Computed values

## tetragonal Ta-Pd compound TaPd$_{8}$ (I4/mmm)
EAM (force field) results
elastic constant C44: 73.16 GPa
Poisson's ratio (Hill average): 0.408
longitudinal speed of sound in a polycrystal: 4.120 km/s
transverse speed of sound in a polycrystal: 1.621 km/s
elastic Debye temperature: 221.1 K

## PtCu3 (Pm-3m), +1% biaxial strain in the (110) plane
r²SCAN results
density: 12.67 g/cm³
mean distance to the nearest neighbour: 2.581 Å
shortest distance from Pt to its first shell of neighbours: 2.581 Å
longest distance from Pt to its first shell of neighbours: 2.632 Å
strain normal to the (110) plane: -0.930 %

## orthorhombic Mn-Ga compound Mn$_{5}$Ga (Cmmm), under biaxial strain of +0.5% in the (001) plane
MACE-MPA-0 (machine-learned potential) results
remark: doubtful: it relaxed to a cell whose proportions differ from the given one's by over 8%
energy relative to the unstrained cell: 0.482 meV/atom
mean in-plane stress, positive in tension: 1.290 GPa

## tetragonal Pt-Co-Ni compound Pt$_{2}$CoNi$_{9}$ (P4/mmm), using the Mn$_{2}$CoNi$_{9}$ cell parameters
PBEsol results
net magnetic moment: 0.66 μB/atom